Relaxed structures from a DFT study of one impact of a neutral 25 eV Kr atom on Si(100)-(2×1), with one Br on each dimer atom; incident along the normal, aimed at a point 0.1 Å from the highest Si atom, on a line that passes 0.77 Å from Br 2.1 Å above the top and 0.10 Å from Si at the top

They can include metastable forms, forms that only their symmetry keeps from distorting, and reference structures, such as a clean host or a free molecule. Many lattices were held, and may come from another functional. Learned potentials proposed many of the starting structures, and made any amorphous part.

A slab after an impact (16 Br, 32 H and 144 Si atoms), relaxed in r2SCAN with the first 64 atoms held:
192
Lattice="10.8715 10.8715 0 -10.8715 10.8715 0 0 0 27.7" pbc="T T F"
H 0.806 0.806 2.004
H 1.912 1.912 2.004
H -1.914 3.522 2
H 3.524 3.524 2.004
H -0.804 4.632 2
H 4.63 4.63 2.004
H -4.63 6.241 2.004
H 0.804 6.24 2
H 6.242 6.242 2.004
H -3.524 7.348 2.004
H 1.914 7.349 2
H 7.348 7.348 2.004
H -7.35 8.958 2
H -1.912 8.959 2.004
H 3.522 8.958 2
H 8.959 8.959 2.004
H -6.24 10.067 2
H -0.806 10.066 2.004
H 4.632 10.067 2
H 10.066 10.066 2.004
H -4.632 11.676 2
H 0.806 11.677 2.004
H 6.24 11.676 2
H -3.522 12.785 2
H 1.912 12.784 2.004
H 7.349 12.785 2
H -1.914 14.394 2
H 3.524 14.395 2.004
H -0.804 15.503 2
H 4.63 15.502 2.004
H 0.804 17.111 2
H 1.914 18.221 2
Si 0 0 2.927
Si -2.718 2.718 2.927
Si 2.718 2.718 2.927
Si -5.436 5.436 2.927
Si 0 5.436 2.927
Si 5.436 5.436 2.927
Si -8.154 8.154 2.927
Si -2.718 8.154 2.927
Si 2.718 8.154 2.927
Si 8.154 8.154 2.927
Si -5.436 10.872 2.927
Si 0 10.872 2.927
Si 5.436 10.872 2.927
Si -2.718 13.589 2.927
Si 2.718 13.589 2.927
Si 0 16.307 2.927
Si -1.359 1.359 4.286
Si -4.077 4.077 4.286
Si 1.359 4.077 4.286
Si -6.795 6.795 4.286
Si -1.359 6.795 4.286
Si 4.077 6.795 4.286
Si -9.513 9.513 4.286
Si -4.077 9.513 4.286
Si 1.359 9.513 4.286
Si 6.795 9.513 4.286
Si -6.795 12.231 4.286
Si -1.359 12.231 4.286
Si 4.077 12.231 4.286
Si -4.077 14.948 4.286
Si 1.359 14.948 4.286
Si -1.359 17.666 4.286
Si 0.109 8.09 5.539
Si -2.687 5.36 5.566
Si -8.156 10.875 5.632
Si 2.692 10.888 5.637
Si -5.447 13.6 5.625
Si 5.418 13.609 5.634
Si -2.734 16.322 5.628
Si -0.018 19.04 5.627
Si 0.006 2.71 5.652
Si 2.728 5.426 5.652
Si -5.418 8.16 5.688
Si 5.419 8.168 5.659
Si -2.714 10.86 5.659
Si 8.139 10.886 5.659
Si -0.022 13.605 5.66
Si 2.7 16.325 5.659
Si -4.043 6.636 6.912
Si -1.172 9.436 6.851
Si -1.378 4.07 6.999
Si 1.371 6.798 7.005
Si 6.787 6.791 7.002
Si 4.037 9.549 7.002
Si 9.507 9.511 7.003
Si -6.832 9.558 7.047
Si -9.508 12.219 7.009
Si 1.327 12.222 7.013
Si -4.136 12.273 7.028
Si 6.755 12.263 7.002
Si -6.788 14.94 7.011
Si 4.062 14.949 7.008
Si -1.404 14.981 7.008
Si 1.315 17.699 7.003
Si -2.217 7.628 8.007
Si -0.06 5.488 8.343
Si 2.637 2.794 8.362
Si 2.663 8.213 8.369
Br -3.582 9.434 8.354
Si -0.032 10.839 8.374
Si 5.376 10.925 8.364
Si -5.763 11.183 8.425
Si 2.7 13.579 8.362
Si 8.091 13.641 8.367
Si -2.798 13.656 8.372
Si -5.437 16.3 8.371
Si 5.436 16.296 8.373
Si -0.057 16.352 8.367
Si -2.719 19.016 8.358
Si 2.635 19.09 8.366
Si -0.002 21.739 8.366
Si 1.287 4.142 9.648
Si 4.043 6.824 9.632
Si 6.764 9.537 9.627
Si -1.466 12.23 9.636
Si 9.479 12.259 9.63
Si 1.31 14.953 9.644
Si 4.022 17.705 9.614
Si 1.317 9.542 9.815
Si -9.547 9.557 9.829
Si 4.037 12.26 9.807
Si -4.128 14.975 9.838
Si 6.757 14.979 9.818
Si -1.389 17.691 9.811
Si -1.319 6.754 9.919
Si -7.005 12.444 9.921
Si -4.701 10.06 10.213
Si -0.07 13.585 10.948
Si 2.684 16.329 10.947
Si -0.069 2.771 10.962
Si 2.652 5.507 10.961
Si 5.397 8.188 10.953
Si 8.116 10.903 10.951
Si -5.622 8.156 11.09
Si -2.824 5.498 11.242
Si -0.076 8.264 11.247
Si 2.666 10.915 11.202
Si -2.822 11.053 11.152
Si 5.388 13.628 11.202
Si -2.754 16.338 11.21
Si -0.034 19.058 11.206
Si -8.231 10.918 11.279
Si -5.491 13.666 11.294
Si -1.37 4.062 12.442
Si 1.363 6.809 12.447
Si 6.687 6.9 12.442
Si 4.097 9.487 12.431
Si 9.403 9.616 12.442
Si 6.819 12.202 12.431
Si -1.335 14.899 12.445
Si 1.409 17.64 12.433
Si 1.214 1.502 12.474
Si 3.924 4.226 12.471
Si -4.139 7.043 12.504
Si -1.629 9.577 12.508
Si 1.222 12.319 12.457
Si 3.981 15.065 12.457
Si -6.816 9.512 12.602
Si -4.094 12.286 12.665
Si 0.406 5.027 13.64
Si -5.937 6.005 13.639
Si 7.601 8.701 13.644
Si 5.895 10.408 13.631
Si -0.589 11.374 13.649
Si 2.165 14.132 13.635
Si 0.468 15.845 13.612
Si 2.116 3.317 13.683
Si 4.884 6.001 13.655
Si 3.179 7.703 13.656
Si 10.308 11.414 13.659
Si 8.605 13.122 13.654
Si 3.165 18.537 13.728
Si -4.884 10.315 13.758
Si -2.233 13.162 13.765
Si -3.176 8.598 14.018
Br 5.43 5.437 15.733
Br -5.359 5.516 15.736
Br -0.238 5.673 15.67
Br -0.092 10.766 15.734
Br 5.364 10.936 15.723
Br 10.863 10.867 15.739
Br 2.65 13.639 15.749
Br -0.077 16.404 15.692
Br 2.594 2.834 15.799
Br 2.7 8.189 15.768
Br 8.09 8.211 15.756
Br -5.545 10.936 15.816
Br 8.115 13.604 15.765
Br 2.644 18.949 15.849
Br -2.597 13.68 15.897
